Calculated properties

| Formula | Symmetry | System | Functional | Result |
|---|---|---|---|---|
| Sc₄BaSi₃ | P4/mmm | manganese substituting for scandium, dopant: Mn, 25% | PBE | DOS within ~0.4 eV of E_F 0.770 states/eV per atom; spin polarization around the Fermi energy -13.41 %; net spin magnetisation per cell 3.155 μB; largest local magnetic moment (spin contribution) 3.626 μB |
| L12 AgAu3 | Pm-3m | - | PBEsol | DOS within ~0.4 eV of E_F 0.271 states/eV per atom; G_VRH 30.33 GPa; E_Hill 85.61 GPa; enthalpy of mixing ΔH_mix with respect to pure Fm3̄m gold and Fm3̄m silver -47.45 meV atom⁻¹ |
| Ge₇C | P3m1 | neutral carbon-on-germanium antisite (site 3 of 7), simulation box of 32 atoms | GFN1-xTB (tight binding) | DOS within ~0.4 eV of E_F 0.166 states/eV per atom |
| LaGeSi | F222 | - | PBE | DOS within ~0.4 eV of E_F 0.467 states/eV per atom |
| ordered AgTiSi₀.₅Ge₀.₅ | Pmn2₁ | - | r2SCAN | DOS within ~0.4 eV of E_F 0.689 states/eV per atom |
| IrAl | P3m1 | neutral C interstitial, under -3% of biaxial strain in the (0001) plane, 32-atom cell | r2SCAN | DOS within ~0.4 eV of E_F 0.429 states/eV per atom |
| WNbO₄ | P4̄2₁m | - | PBEsol | DOS within ~0.4 eV of E_F 0.381 states/eV per atom |
| dinickel boride (Ni₂B) | I4/mcm | - | PBE | DOS within ~0.4 eV of E_F 0.623 states/eV per atom |